First-principles data

According to r²SCAN on HSE06 geometries, N on O's site next to Sc on Hf's site in HfO2 [Pca21] (charge +3, spin 1/2, on the O site with 3 Hf at a mean 2.10 Å, about C1 symmetry, nucleus: Sc with 6 O at 1.96 to 2.27 Å and 1 N at 2.29 Å, part of the defect, 2.29 Å from the atom with the most spin) (remark: transition-metal guests' couplings missed their lab check; the electron may be partly the host's own) has a Fermi contact hyperfine coupling of ⁴⁵Sc of -17.5 MHz and a b(⁴⁵Sc) (where A∥ = a + 2b) of 3.59 MHz.

At the DFT (r2SCAN) level, a Ga atom (bonded to 4 O; 3.80 Å from the defect) at interstitial H (charge -1; as H on metal; nearest metals Ga at 1.5 Å, Ga at 2.6 Å, Ga at 3.4 Å, Ga at 3.4 Å and Ga at 3.5 Å) in am-Ga2O3 (remark: such values missed their lab check; a learned potential made the glass; usually not the lowest form at this charge) shows a ⁷¹Ga NMR quadrupolar coupling parameter C_Q of 10.5 MHz and a quadrupolar asymmetry of 0.10.

At the r²SCAN with half a core hole level, an O atom (neighbours Ga at 1.90 Å (which has 4 O), Zn at 2.01 Å (4 O), Zn at 2.07 Å (4 O), Ga at 2.11 Å (5 O)) in Ga-Zn-O in the amorphous phase (Ga:Zn at. ratio 1:1) (defect-free quenched configuration #2, spectral broadening 1 eV, measured ZnO peak used as the energy calibration standard) (remark: not checked against measurements; a learned potential made the glass) shows a peak absorption cross section at the oxygen K edge (1st peak out of 2) of 0.89 Mb and an O K-edge absorption cross section at the 2nd of 2 peaks of 1.44 Mb.

According to DFT-PBEsol, the CsCl-type NiAl Σ3 (111)[1-10] symmetric tilt boundary with Mg replacing Ni (GB solute coverage = 1.76 atoms nm⁻²) (remark: not checked against measurements) has a segregation energy relative to the equivalent site in bulk NiAl (negative if bound), most stable site of -0.33 eV.